{"compound": "h-BN", "system": "Be_B–Be_B, at the measured lattice, charge +1, spin 3/2, about C1 symmetry, nucleus: B with 3 N at 1.43 to 1.45 Å, 1.43 Å from the atom with the most spin", "method": "r2SCAN on HSE06 geometries", "¹¹B nuclear quadrupole coupling eQV_zz/h [MHz]": 3.89, "integrated spin magnetization in the atom's Voronoi volume [electrons]": -0.003}